- LaNi3In2 (P6/mmm): r2SCAN first-step mass gain due to Al uptake 1.7 %